Calculated properties

beta-manganese(II) tetraborate, Si-for-B substitution (site 1 of 2), substituted fraction x = 1/16 | r2SCAN | lattice constant a: 10.96 Å | lattice constant b: 6.708 Å | lattice constant c: 5.266 Å | mean distance from the doped site to its 4 nearest neighbours: 1.633 Å | change in volume per atom: 3.002 %
Al₆P₂As₃Sb in P3m1 | r2SCAN | lattice constant a: 4.014 Å | lattice constant c: 19.85 Å
Mg₃Se₂Te in Cc | HSE06 | lattice constant a: 7.492 Å | lattice constant b: 12.99 Å | lattice constant c: 7.482 Å | density: 3.465 g/cm³ | mean distance to the nearest neighbour: 2.613 Å | β of the conventional cell: 109.3 °
LaFI₂, Ba-for-La substitution in a sheet, substituted fraction x = 1/9 | r2SCAN | lattice constant a: 4.315 Å | height between the outermost atoms: 4.588 Å | mean distance from the doped site to its 3 nearest neighbours: 2.656 Å | change in area per atom: 0.333 %